First-principles data

Task: estimate the PBEsol against the same mixture result for tetragonal NaLi$_{2}$Cl$_{3}$ in P4$_{2}$/mnm, no. 136 (compare: mixture).
Answer: energy in PBEsol above the mixture of its competing phases 50 meV per atom

Task: estimate the PBEsol against the same mixture result for palmierite-type Ba3Nb2O8 in R-3m (compare: mixture).
Answer: energy in PBEsol above the mixture of its competing phases 41 meV per atom

Q: What does PBEsol against the same mixture give for Pb2MoO5 in C2/m (compare: mixture)?
A: The energy in PBEsol above the mixture of its competing phases is -1 meV per atom.

Task: estimate the PBEsol against the same mixture result for monoclinic NaCaSbO$_{4}$ in P2/m, no. 10 (compare: mixture).
Answer: energy in PBEsol above the mixture of its competing phases 2 meV per atom

Q: What does PBEsol against the same mixture give for Mg5PbBi2 in P-3m1 (compare: mixture)?
A: The energy in PBEsol above the mixture of its competing phases is 14 meV per atom.

Q: What does PBEsol against the same mixture give for orthorhombic Cs$_{3}$Ag$_{2}$O$_{4}$ in Cmcm, no. 63 (compare: mixture)?
A: The energy in PBEsol above the mixture of its competing phases is -6 meV per atom.

Q: What does PBEsol against the same mixture give for hexagonal BaHgSn in P6$_{3}$/mmc, no. 194 (compare: mixture)?
A: The energy in PBEsol above the mixture of its competing phases is -15 meV per atom.

Q: What does PBEsol against the same mixture give for cubic K$_{2}$SiH$_{6}$ in Fm$\bar{3}$m, no. 225 (compare: mixture)?
A: The energy in PBEsol above the mixture of its competing phases is -80 meV per atom.

Q: What does PBEsol against the same mixture give for Li10Cu2BN5 in R-3m (compare: mixture)?
A: The energy in PBEsol above the mixture of its competing phases is 45 meV per atom.

Q: What does PBEsol against the same mixture give for monoclinic Rb$_{2}$Sc$_{2}$SnSe$_{5}$ in P2$_{1}$/m, no. 11 (compare: mixture)?
A: The energy in PBEsol above the mixture of its competing phases is 28 meV per atom.

Task: estimate the PBEsol against the same mixture result for hexagonal LaNi$_{2}$SbO$_{6}$ in P6$_{3}$/m, no. 176 (compare: mixture).
Answer: energy in PBEsol above the mixture of its competing phases 12 meV per atom

Task: estimate the PBEsol against the same mixture result for orthorhombic Lu$_{3}$Pt$_{5}$Al$_{6}$ in Immm, no. 71 (compare: mixture).
Answer: energy in PBEsol above the mixture of its competing phases -9 meV per atom

Task: estimate the PBEsol against the same mixture result for monoclinic CuNiO(PO$_{4}$) in C2/m, no. 12 (compare: mixture).
Answer: energy in PBEsol above the mixture of its competing phases 18 meV per atom

Task: estimate the PBEsol against the same mixture result for tetragonal NbNTe in P4/nmm, no. 129 (compare: mixture).
Answer: energy in PBEsol above the mixture of its competing phases 230 meV per atom

Q: What does PBEsol against the same mixture give for MoBe22 in Fd-3m (compare: mixture)?
A: The energy in PBEsol above the mixture of its competing phases is 22 meV per atom.

Task: estimate the PBEsol against the same mixture result for orthorhombic CuPdPtS$_{3}$ in Imm2, no. 44 (compare: mixture).
Answer: energy in PBEsol above the mixture of its competing phases 28 meV per atom

Q: What does PBEsol against the same mixture give for monoclinic LuZrNS$_{2}$ in P2$_{1}$/c, no. 14 (compare: mixture)?
A: The energy in PBEsol above the mixture of its competing phases is 71 meV per atom.

Task: estimate the PBEsol against the same mixture result for CaBeSi in P63/mmc (compare: mixture).
Answer: energy in PBEsol above the mixture of its competing phases 45 meV per atom

Task: estimate the PBEsol against the same mixture result for hexagonal NaC$_{6}$ in P6$_{3}$/mmc, no. 194 (compare: mixture).
Answer: energy in PBEsol above the mixture of its competing phases 14 meV per atom

Task: estimate the PBEsol against the same mixture result for hexagonal Tm$_{2}$In in P6$_{3}$/mmc, no. 194 (compare: mixture).
Answer: energy in PBEsol above the mixture of its competing phases -20 meV per atom

Q: What does PBEsol against the same mixture give for triclinic OsGe$_{4}$P$_{4}$ in P1, no. 1 (compare: mixture)?
A: The energy in PBEsol above the mixture of its competing phases is 44 meV per atom.

Task: estimate the PBEsol against the same mixture result for luzonite Cu$_{3}$AsS$_{4}$ (compare: mixture).
Answer: energy in PBEsol above the mixture of its competing phases 24 meV per atom

Task: estimate the PBEsol against the same mixture result for orthorhombic CsSrBr$_{3}$ in Pnma, no. 62 (compare: mixture).
Answer: energy in PBEsol above the mixture of its competing phases 4 meV per atom

Task: estimate the PBEsol against the same mixture result for hexagonal ordered W$_{0.8}$Mo$_{0.2}$C in P$\bar{6}$m2, no. 187 (compare: mixture).
Answer: energy in PBEsol above the mixture of its competing phases 1 meV per atom

Q: What does PBEsol against the same mixture give for MgCo2NiC in P4/mmm (compare: mixture)?
A: The energy in PBEsol above the mixture of its competing phases is -59 meV per atom.

Q: What does PBEsol against the same mixture give for tetragonal BaMnON in P4/nmm, no. 129 (compare: mixture)?
A: The energy in PBEsol above the mixture of its competing phases is 22 meV per atom.

Q: What does PBEsol against the same mixture give for orthorhombic Ta$_{2}$NiSi$_{2}$ in Immm, no. 71 (compare: mixture)?
A: The energy in PBEsol above the mixture of its competing phases is -20 meV per atom.

Task: estimate the PBEsol against the same mixture result for Si7B6O23 in Ima2 (compare: mixture).
Answer: energy in PBEsol above the mixture of its competing phases 26 meV per atom

Task: estimate the PBEsol against the same mixture result for cubic La$_{3}$Au$_{3}$Sb$_{4}$ in I$\bar{4}$3d, no. 220 (compare: mixture).
Answer: energy in PBEsol above the mixture of its competing phases -68 meV per atom

Q: What does PBEsol against the same mixture give for triclinic TaNbS$_{2}$Cl$_{6}$ in P$\bar{1}$, no. 2 (compare: mixture)?
A: The energy in PBEsol above the mixture of its competing phases is 65 meV per atom.

Task: estimate the PBEsol against the same mixture result for orthorhombic Mg$_{2}$Cu$_{2}$ZnSi in Cmcm, no. 63 (compare: mixture).
Answer: energy in PBEsol above the mixture of its competing phases 4 meV per atom

Q: What does PBEsol against the same mixture give for monoclinic AgHgAsTe$_{3}$ in Cc, no. 9 (compare: mixture)?
A: The energy in PBEsol above the mixture of its competing phases is 36 meV per atom.